otherwise clean Si(001)-2×1, strained by +3.0% in its plane, reaction SiH2* → SiH* + H* (decomposition of an adsorbed fragment; the group's H moves to a surface Si atom that is bonded to its site) bridging neighbouring atoms of two dimers in one row (Si and Si), 2.51 nm² cell; r²SCAN+rVV10 (remark: not checked against measurements; a bare dimer is flat rather than buckled in some state; a structure isn't fully relaxed; its electronic state is in doubt; on this stretched face a flat dimer may be lower; the reference surface isn't in its lowest form); reaction energy to the product, at the best site found: -0.44 eV
amorphous HfO2 with 6.7 OH groups/nm², C atom (bonded to 4 C) of intact adsorbed tBuCOOH, surface coverage 0.84 nm⁻²; r²SCAN ΔSCF on r²SCAN+rVV10 geometries (remark: its lab check passed, but had no case like this; one small patch, and a learned potential made the glass; at best metastable, as a reacted form is lower); binding energy Eb of the carbon 1s level with respect to the vacuum level of the surface without adsorbates (calibrated to one measured line): 290.54 eV